Computed values

An O atom (bonded to 2 Ga and 1 Zn; 2.86 Å from the defect) at interstitial H (charge -1; as H on metal; nearest metals Ga at 1.6 Å, Zn at 1.8 Å, Ga at 2.8 Å, Ga at 2.9 Å and In at 3.1 Å) in amorphous In-Ga-Zn oxide (In:Ga:Zn = 1:4:1) was studied in HSE06 on r2SCAN geometries (remark: such values missed their lab check; a learned potential made the glass; usually not the lowest form at this charge; includes a lasting rearrangement of the glass), where its ¹⁷O QCC (C_Q) equals 4.50 MHz.
Co on Si's site in ZrSiO4 in I41/amd was studied in r2SCAN (remark: this charge state isn't settled), where its closest cobalt–oxygen distance, charge state -1 equals 1.80 Å, its Co dopant offset from the lattice site at q = -1 equals 0.00 Å, its closest cobalt–oxygen distance, charge state -2 equals 1.85 Å and its Co dopant offset from the lattice site at q = -2 equals 0.00 Å.
Within DD-r2SCAN, the (C<sub>Si</sub>–C<sub>Si</sub>) defect complex in β-Si<sub>3</sub>N<sub>4</sub> (net spin 1 μB at charge -1 and 0 μB at charge -2, in a metastable form at charge -2) (remark: one charge is never the lowest (negative U); such values missed their lab check) is found to have a PL band width W(0 K) for electron capture by the -1 state of 0.50 eV and an emission linewidth at 0 K for hole capture by the -2 charge state of 0.76 eV.
Cr<sub>Os</sub> in Os in P6<sub>3</sub>/mmc was studied in RPBE on r2SCAN geometries (remark: not checked against measurements), where its E<sub>sol</sub>(Cr) vs. bulk Cr equals -0.21 eV.